Relaxed structures from a DFT study of As on Al's site at the As core of the 90° Shockley partial in AlAs (F-43m)

They can include metastable forms and reference structures, such as a clean host or a free molecule. Learned potentials proposed many of the starting structures, and made any amorphous part.

The defect in the dipole's cell (Al287As289), relaxed in r2SCAN:
576
Lattice="19.6482 -19.728 0.0167 22.0094 19.728 -0.0284 0 0 16.0645" pbc="T T T"
As 20.431 -16.851 0.012
Al 22.732 -16.021 0.014
As 15.682 -13.554 0.014
As 22.634 -13.559 0.008
Al 18.01 -12.731 0.013
As 10.993 -10.256 0.028
As 17.985 -10.268 0.008
Al 20.31 -9.448 0.004
As 20.353 -6.986 0.003
Al 29.543 -6.199 0.012
Al 8.614 -6.12 0.02
As 8.519 -3.665 0.019
As 29.607 -3.724 0.012
Al 3.812 -2.859 0.009
Al 18.218 -2.874 0
As 18.578 -0.433 -0.006
Al 1.092 0.419 0.016
Al 7.928 0.404 0.038
As 35.47 2.836 0.019
As 21.198 2.874 -0.003
As 28.226 2.907 0.009
Al 16.69 3.745 -0.002
Al 23.524 3.718 0.003
Al 37.797 3.711 -0.008
As 16.761 6.186 0.002
As 23.638 6.176 0.002
Al 19.054 6.996 -0.003
Al 25.965 7 0.014
Al 32.991 6.984 0.013
As 19.073 9.449 -0.003
As 26.002 9.462 0.003
Al 14.458 10.217 0.004
Al 21.371 10.283 -0.008
Al 28.33 10.288 0.017
As 14.427 12.674 0.028
As 21.325 12.743 -0.016
As 28.302 12.752 -0.004
Al 23.632 13.572 -0.014
As 3.429 -0.413 0.073
Al 30.626 3.666 0.131
As 30.648 6.142 0.056
Al 31.909 -2.97 0.177
Al 13.975 0.609 0.251
As 32.474 -0.581 0.766
Al 11.649 0.604 1.359
As 34.776 -0.609 1.766
As 12.263 -3.576 1.859
As 10.967 2.931 1.918
As 16.972 -16.842 2.019
Al 19.288 -16.014 2.021
As 19.174 -13.557 2.018
As 26.066 -13.524 1.989
Al 14.48 -12.758 2.024
Al 21.487 -12.736 2.015
As 14.48 -10.276 2.017
As 21.456 -10.276 2.011
As 28.339 -10.277 1.992
Al 30.653 -9.524 1.998
Al 9.833 -9.392 2.041
Al 16.819 -9.447 2.018
Al 23.763 -9.447 2.009
As 30.644 -7.086 2
As 16.864 -6.978 2.021
As 23.797 -6.989 2.007
As 9.846 -6.901 2.026
Al 19.203 -6.162 2.013
Al 26.105 -6.181 2.004
Al 12.198 -6.058 1.955
As 5.03 -3.665 2.025
As 19.341 -3.7 2.018
As 26.202 -3.718 2.001
Al 35.145 -3.043 2.001
Al 21.68 -2.862 2.004
Al 28.501 -2.915 2.019
Al 14.708 -2.82 1.987
As 28.831 -0.454 1.967
As 21.994 -0.41 2.004
Al 17.545 0.398 2.034
Al 24.328 0.437 1.97
Al 39.302 0.432 1.971
As 4.224 2.872 2
As 17.773 2.856 2.003
As 24.688 2.885 2.008
Al 34.193 3.59 2.033
Al 20.072 3.7 2.01
Al 27.049 3.712 2.033
Al 6.488 3.755 1.963
Al 13.234 3.79 1.967
As 34.149 6.087 2.011
As 13.297 6.227 1.999
As 20.184 6.159 2.005
As 27.136 6.175 2.028
Al 8.715 7.009 1.954
Al 15.605 6.981 2.002
Al 22.49 7.001 2.01
As 15.614 9.428 2.007
As 22.527 9.463 2.002
As 29.517 9.461 2.031
Al 17.91 10.25 2
Al 24.842 10.297 2.009
As 17.867 12.706 1.993
As 24.813 12.761 1.997
Al 20.156 13.549 1.989
Al 27.134 13.6 2.005
As 20.026 16.008 1.97
Al 22.316 16.853 1.976
As 21.973 19.306 1.986
Al 32.934 -6.305 2.084
Al 7.358 -2.788 2.059
As 15.269 -0.426 2.064
Al 4.639 0.425 2.055
Al 29.485 6.978 2.069
As 32.884 -3.866 2.204
As 7.018 -0.341 2.179
As 31.758 2.794 2.177
Al 31.065 0.426 2.5
As 11.79 -0.389 3.674
Al 11.203 -2.76 3.928
As 38.103 -0.424 3.928
Al 27.695 0.422 3.931
Al 35.724 0.416 3.91
Al 9.864 3.781 3.948
As 20.439 -16.85 4.027
Al 22.742 -16.024 4.028
As 15.676 -13.566 4.027
As 22.63 -13.567 4.022
Al 18.005 -12.74 4.025
Al 24.929 -12.744 4.014
As 10.995 -10.274 4.041
As 17.984 -10.278 4.022
As 24.888 -10.291 4.014
Al 20.307 -9.456 4.019
Al 27.191 -9.497 4.005
Al 13.321 -9.4 4.018
As 27.19 -7.055 4.01
As 20.351 -6.995 4.017
As 13.343 -6.911 3.996
Al 29.504 -6.338 4.012
Al 22.666 -6.163 4.014
Al 15.705 -6.125 4.028
Al 8.687 -6.002 4.037
As 29.493 -3.916 4.001
As 36.282 -3.778 4.025
As 15.811 -3.659 4.037
As 22.795 -3.703 4.014
As 8.714 -3.487 4.04
Al 3.791 -2.868 4.021
Al 18.196 -2.859 4.027
Al 25.11 -2.875 4.011
As 3.435 -0.418 4.017
As 25.394 -0.418 3.992
Al 1.113 0.424 3.999
Al 14.087 0.386 4.037
Al 20.905 0.421 4.043
As 14.324 2.857 3.96
As 21.208 2.874 4.018
As 35.445 2.858 4.023
As 7.562 3.014 3.997
Al 16.624 3.671 3.998
Al 23.534 3.717 4.017
Al 37.79 3.7 3.994
As 16.73 6.127 3.998
As 9.858 6.227 3.956
As 23.649 6.181 4.017
Al 12.156 7.009 4.001
Al 19.027 6.965 4.007
Al 25.975 7.017 4.029
Al 32.992 6.961 4.03
As 12.151 9.448 4.004
As 19.061 9.423 4
As 26.023 9.487 4.018
Al 14.467 10.197 4.021
Al 21.359 10.269 4.006
Al 28.356 10.33 4.029
As 14.451 12.636 4.045
As 21.319 12.729 3.994
As 28.362 12.816 4.01
Al 16.724 13.493 4.01
Al 23.623 13.563 3.999
As 23.495 16.021 3.984
Al 18.878 16.85 3.974
As 18.571 -0.416 4.087
As 28.208 2.847 4.054
As 30.648 6.112 4.098
Al 31.706 -3.041 4.229
Al 30.618 3.628 4.18
Al 8.041 0.613 4.271
As 31.183 -0.627 4.819
Al 10.362 0.599 5.381
As 28.875 -0.618 5.807
Al 39.291 0.42 5.945
As 10.976 2.932 5.934
As 16.952 -16.853 6.032
Al 19.275 -16.026 6.034
As 19.164 -13.566 6.035
As 26.062 -13.526 6.036
Al 14.512 -12.726 6.038
Al 21.48 -12.746 6.032
As 14.495 -10.254 6.023
As 21.447 -10.285 6.029
As 28.341 -10.281 6.012
Al 23.753 -9.46 6.02
Al 30.651 -9.513 6.033
Al 9.832 -9.399 6.047
Al 16.831 -9.441 6.029
As 30.646 -7.072 6.038
As 16.877 -6.979 6.023
As 23.781 -7.004 6.024
As 9.844 -6.907 6.041
Al 19.213 -6.162 6.027
Al 26.09 -6.215 6.022
Al 12.194 -6.06 6.023
As 26.168 -3.762 6.027
As 5.005 -3.696 6.023
As 19.355 -3.705 6.025
As 12.251 -3.573 6.023
Al 28.476 -3.04 6.007
Al 35.13 -2.955 6.018
Al 21.694 -2.866 6.031
Al 7.32 -2.805 6.03
As 34.786 -0.492 5.95
As 22.038 -0.418 6.036
Al 24.355 0.441 6.021
As 4.214 2.876 6.026
As 17.744 2.858 6.016
As 24.679 2.891 6.03
Al 13.265 3.716 5.977
Al 20.056 3.693 6.017
Al 27.03 3.713 6.038
Al 6.487 3.753 6.03
As 13.29 6.168 5.993
As 20.172 6.156 6.018
As 27.132 6.176 6.04
As 34.195 6.153 6.037
Al 15.601 6.935 6.007
Al 8.716 7 5.976
Al 22.482 6.994 6.02
As 15.629 9.373 6.002
As 22.518 9.456 6.016
As 29.513 9.468 6.043
Al 17.916 10.223 6.008
Al 24.834 10.287 6.022
As 17.891 12.674 5.996
As 24.799 12.747 6.01
Al 20.166 13.55 5.999
Al 27.12 13.578 6.011
As 20.046 16.013 5.979
Al 22.33 16.86 5.992
As 21.996 19.317 5.977
Al 32.95 -6.318 6.068
As 32.916 -3.874 6.145
Al 14.667 -2.798 6.063
As 6.743 -0.408 6.103
Al 4.469 0.414 6.064
Al 17.368 0.413 6.074
Al 34.268 3.685 6.073
Al 29.477 6.988 6.081
As 14.985 -0.352 6.186
As 31.938 2.814 6.206
Al 32.569 0.423 6.547
As 10.217 -0.407 7.68
Al 10.838 -2.785 7.936
Al 27.947 0.429 7.948
Al 35.942 0.373 7.917
Al 9.88 3.759 7.95
As 20.43 -16.853 8.044
Al 22.731 -16.023 8.045
As 15.678 -13.562 8.048
As 22.632 -13.561 8.04
Al 18.007 -12.735 8.046
Al 24.922 -12.702 8.03
As 17.984 -10.271 8.042
As 24.9 -10.251 8.03
Al 27.211 -9.461 8.019
Al 13.328 -9.426 8.035
Al 20.309 -9.45 8.039
As 13.372 -6.953 8.01
As 20.354 -6.986 8.04
As 27.238 -7.004 8.029
Al 22.675 -6.158 8.038
Al 29.548 -6.225 8.042
Al 15.724 -6.149 8.033
As 29.623 -3.756 8.047
As 36.305 -3.82 7.983
As 15.857 -3.693 8.028
As 22.822 -3.694 8.043
Al 3.812 -2.859 8.042
Al 18.217 -2.873 8.034
Al 25.15 -2.862 8.043
As 18.576 -0.43 8.025
As 25.565 -0.413 7.969
As 38.253 -0.441 7.983
Al 1.093 0.418 8.049
Al 20.89 0.425 8.015
As 7.623 2.876 8.011
As 21.195 2.876 8.028
As 28.243 2.869 8.024
As 14.402 3.007 8.013
Al 16.687 3.745 8.028
Al 23.522 3.72 8.032
Al 37.792 3.702 8.028
As 9.85 6.202 7.979
As 16.757 6.185 8.028
As 23.635 6.178 8.033
Al 12.158 6.964 8.003
Al 19.05 6.997 8.028
Al 25.963 6.999 8.044
Al 32.989 6.974 8.046
As 12.157 9.403 8.009
As 19.069 9.449 8.027
As 26 9.462 8.035
Al 14.48 10.136 8.008
Al 21.367 10.284 8.024
Al 28.328 10.287 8.048
As 14.481 12.561 8.001
As 21.324 12.744 8.015
As 28.3 12.751 8.028
Al 16.739 13.458 7.999
Al 23.631 13.573 8.019
As 23.509 16.031 8.006
Al 18.899 16.824 7.993
As 10.992 -10.264 8.06
Al 8.612 -6.121 8.051
As 8.517 -3.666 8.05
As 3.43 -0.414 8.106
Al 7.925 0.401 8.07
As 35.467 2.816 8.064
As 30.654 6.113 8.087
Al 31.953 -3.07 8.236
Al 30.638 3.627 8.164
Al 13.971 0.609 8.283
As 32.439 -0.654 8.861
Al 11.647 0.601 9.392
As 34.759 -0.668 9.808
As 12.261 -3.575 9.89
As 26.061 -13.528 10.022
Al 21.49 -12.733 10.047
As 14.48 -10.277 10.049
As 21.462 -10.273 10.044
As 28.332 -10.289 10.024
Al 30.646 -9.556 10.032
Al 23.77 -9.443 10.043
As 30.651 -7.124 10.025
As 23.811 -6.984 10.043
Al 32.989 -6.509 10.048
Al 19.203 -6.16 10.047
Al 26.122 -6.176 10.037
Al 12.196 -6.058 9.986
Al 35.165 -3.11 10.006
Al 21.68 -2.859 10.039
Al 28.562 -2.898 10.048
Al 14.706 -2.819 10.018
As 22.01 -0.407 10.018
As 28.841 -0.446 10.026
Al 24.353 0.437 9.968
Al 39.308 0.429 10.01
As 4.223 2.87 10.033
As 10.965 2.927 9.952
As 17.769 2.863 10.037
As 24.693 2.885 10.03
Al 20.069 3.703 10.041
Al 27.058 3.697 10.049
Al 6.486 3.752 9.996
Al 13.233 3.785 10.001
As 34.15 6.084 10.045
As 13.296 6.22 10.031
As 20.179 6.163 10.038
As 27.14 6.164 10.048
Al 8.71 6.999 9.987
Al 15.608 6.964 10.039
Al 22.486 7.002 10.042
As 15.62 9.405 10.043
As 22.523 9.464 10.036
Al 17.91 10.241 10.036
Al 24.839 10.297 10.041
As 17.872 12.697 10.031
As 24.81 12.76 10.031
Al 20.159 13.545 10.025
Al 27.132 13.599 10.037
As 20.037 16.004 10.012
Al 22.323 16.852 10.014
As 21.979 19.306 10.022
As 16.976 -16.845 10.053
Al 19.29 -16.013 10.054
As 19.177 -13.556 10.05
Al 14.48 -12.76 10.058
Al 9.831 -9.392 10.07
Al 16.819 -9.447 10.051
As 16.864 -6.978 10.054
As 9.844 -6.901 10.057
As 32.992 -4.135 10.117
As 5.029 -3.666 10.059
As 19.341 -3.698 10.052
As 26.254 -3.715 10.059
Al 7.356 -2.789 10.092
As 15.268 -0.424 10.095
Al 4.639 0.424 10.088
Al 17.543 0.403 10.064
Al 34.19 3.586 10.072
Al 29.488 6.972 10.092
As 29.517 9.457 10.057
As 7.019 -0.342 10.212
As 31.767 2.763 10.221
Al 31.063 0.395 10.652
As 11.792 -0.389 11.708
Al 35.714 0.405 11.929
Al 24.938 -12.728 12.046
As 24.909 -10.268 12.046
Al 27.216 -9.463 12.036
Al 13.322 -9.395 12.049
As 20.356 -6.993 12.049
As 27.249 -7.003 12.041
As 13.343 -6.907 12.027
Al 29.582 -6.295 12.039
Al 22.672 -6.159 12.046
As 22.802 -3.7 12.043
Al 25.118 -2.869 12.042
Al 11.203 -2.76 11.961
As 25.362 -0.411 12.011
As 38.098 -0.426 11.961
Al 1.119 0.426 12.033
Al 27.646 0.453 11.962
As 14.324 2.858 11.995
As 21.21 2.876 12.045
As 7.561 3.012 12.03
Al 16.623 3.676 12.037
Al 23.537 3.715 12.042
Al 37.792 3.7 12.025
Al 9.863 3.777 11.981
As 16.726 6.134 12.048
As 9.856 6.224 11.989
As 23.65 6.179 12.045
Al 12.156 7 12.036
Al 19.026 6.966 12.045
As 12.153 9.437 12.04
As 19.057 9.424 12.041
As 26.024 9.484 12.046
Al 21.356 10.268 12.043
As 21.316 12.729 12.034
As 28.362 12.815 12.041
Al 16.727 13.484 12.048
Al 23.621 13.562 12.035
As 23.495 16.019 12.024
Al 18.877 16.849 12.008
As 20.444 -16.846 12.059
Al 22.747 -16.017 12.061
As 15.68 -13.564 12.06
As 22.638 -13.557 12.054
Al 18.009 -12.738 12.056
As 10.995 -10.266 12.071
As 17.987 -10.276 12.054
Al 20.311 -9.454 12.051
Al 15.705 -6.122 12.059
Al 8.687 -6.002 12.068
As 29.657 -3.822 12.061
As 36.282 -3.785 12.062
As 15.808 -3.656 12.068
As 8.714 -3.487 12.072
Al 3.791 -2.869 12.057
Al 18.192 -2.855 12.055
As 31.927 -2.871 12.108
As 3.438 -0.418 12.051
As 18.575 -0.413 12.112
Al 14.089 0.386 12.07
Al 20.912 0.423 12.061
As 28.209 2.866 12.081
As 35.45 2.856 12.054
As 30.649 6.124 12.124
Al 25.977 7.012 12.052
Al 32.993 6.973 12.057
Al 14.478 10.161 12.068
Al 28.356 10.329 12.057
As 14.467 12.59 12.086
Al 30.625 3.642 12.205
Al 8.042 0.612 12.304
As 30.976 -0.553 13.057
Al 10.363 0.6 13.415
As 28.697 -0.489 13.94
As 28.341 -10.274 14.045
Al 26.109 -6.197 14.049
As 26.214 -3.745 14.039
Al 28.51 -2.933 14.05
Al 35.12 -2.924 14.032
As 34.739 -0.468 13.962
Al 24.333 0.449 14.049
Al 39.292 0.422 13.972
As 10.978 2.933 13.968
Al 13.266 3.717 14.012
Al 20.061 3.691 14.049
As 13.292 6.17 14.031
Al 8.716 7.005 14.008
As 22.521 9.453 14.049
As 17.881 12.68 14.045
As 24.801 12.744 14.042
Al 20.16 13.552 14.038
Al 27.122 13.577 14.043
As 20.032 16.015 14.021
Al 22.322 16.86 14.028
As 21.996 19.319 14.008
As 16.956 -16.85 14.062
Al 19.279 -16.022 14.066
As 19.169 -13.562 14.067
As 26.063 -13.521 14.069
Al 14.523 -12.708 14.067
Al 21.485 -12.74 14.063
As 21.455 -10.279 14.06
As 14.5 -10.241 14.054
Al 23.763 -9.45 14.051
Al 30.651 -9.516 14.064
Al 9.833 -9.395 14.078
Al 16.836 -9.434 14.06
As 30.642 -7.072 14.08
As 16.878 -6.974 14.053
As 23.798 -6.994 14.052
As 9.845 -6.904 14.073
Al 32.939 -6.336 14.075
Al 19.214 -6.16 14.056
Al 12.194 -6.058 14.056
As 5.006 -3.697 14.057
As 19.349 -3.704 14.052
As 12.252 -3.571 14.055
Al 21.685 -2.864 14.053
Al 7.322 -2.805 14.063
Al 14.667 -2.796 14.095
As 6.745 -0.408 14.137
As 22.024 -0.416 14.063
Al 4.471 0.416 14.097
Al 17.374 0.412 14.105
As 4.215 2.878 14.059
As 17.747 2.858 14.05
As 24.678 2.894 14.06
Al 27.027 3.723 14.068
Al 34.286 3.727 14.097
Al 6.488 3.756 14.063
As 20.175 6.153 14.052
As 27.131 6.185 14.069
As 34.207 6.186 14.064
Al 15.598 6.95 14.059
Al 22.486 6.991 14.052
Al 29.475 6.998 14.106
As 15.619 9.396 14.077
As 29.513 9.475 14.073
Al 17.913 10.228 14.051
Al 24.837 10.283 14.053
As 32.897 -3.879 14.157
As 14.99 -0.351 14.218
As 31.954 2.907 14.241
Al 32.536 0.523 14.567
As 10.219 -0.406 15.714
Al 35.935 0.397 15.913
As 13.373 -6.95 16.043
As 36.252 -3.795 16.028
Al 25.133 -2.861 16.049
Al 10.84 -2.784 15.97
As 25.488 -0.405 16.03
As 38.242 -0.432 16.005
Al 27.822 0.487 16.038
As 7.627 2.88 16.043
As 14.405 3.008 16.047
Al 9.882 3.766 15.982
As 9.854 6.211 16.011
Al 12.162 6.978 16.037
As 12.157 9.421 16.044
Al 16.72 13.482 16.038
As 23.509 16.031 16.037
Al 18.867 16.832 16.025
Al 24.924 -12.698 16.063
As 24.903 -10.246 16.062
Al 27.214 -9.452 16.054
Al 13.33 -9.422 16.067
As 27.239 -6.994 16.062
Al 22.674 -6.158 16.062
Al 15.725 -6.148 16.065
As 15.857 -3.693 16.06
As 22.81 -3.695 16.06
Al 20.89 0.423 16.052
